Simulation summary

According to r2SCAN, trigonal Li₃YAs₂ (P-3m1, No. 164) (constrained to the Li₃AcAs₂ lattice) (remark: doubtful) has a mean nearest-neighbour (NN) spacing of 2.754 angstrom.
At the r2SCAN level, InGa2Sc3N6 (Amm2) (+1% biaxial strain in the (001) plane) shows a mean atomic volume of 13.0 Å^3/atom.
At the HLE17 level, orthorhombic scandium oxide bromide (Pmmn, No. 59) (remark: doubtful) shows a m_e* of 1.95 m_0.
According to r2SCAN, rhombohedral NbVRu₃Si₂ (R3m, No. 160) ((0001) biaxial strain, ε = +2%) has a mean atomic volume of 14.9 Å^3/atom.
According to r2SCAN, PuGe2 (C2/c) (+1.5% uniaxial strain along [001]) has a magnetic moment of 0.00 μB per atom.
According to r2SCAN, monoclinic SnSbSe₂ (P2₁/m, No. 11) has a density of states within about 0.2 eV of the Fermi energy of 0.184 states/eV per atom.
At the LDA level, orthorhombic HfSnS₂Te₂ (Imma, No. 74) ((001) biaxial strain, ε = +2.4%) shows a density of states within about 0.4 eV of the Fermi energy of 0.388 states/eV per atom.
According to PBEsol, Ni5PdIn2 (I4/mmm) has a lowest optical phonon frequency at Γ (imaginary shown as negative) of 56.74 cm^-1.
At the HSE06 level, rhombohedral Sc₃Ga₂Al₂N₇ (R3m, No. 160) (constrained to the Sc₃In₂Al₂N₇ lattice) shows a computed band gap of 1.88 eV.
According to HSE06, orthorhombic Cu₂AlBS₄ (Aem2, No. 39) has a median optical excitation energy of 7.365 eV and a total-energy difference E − E(ordered I-4) of 48.34 meV atom⁻¹.
At the r2SCAN level, orthorhombic TaMoIr₂Co₄ (Amm2, No. 38) shows a computed band gap of 0.00 eV.
According to PBEsol, γ′-TiCo₃ ((110) biaxial strain, ε = +1.5%) has a ρ of 8.133 g/cm³, a mean nearest-neighbour (NN) spacing of 2.490 angstrom, a shortest center-to-vertex distance in the Ti coordination polyhedron of 2.490 angstrom, a longest center-to-vertex distance in the Ti coordination polyhedron of 2.552 angstrom and a perpendicular strain ε_⊥ along the (110) normal of -0.949 %.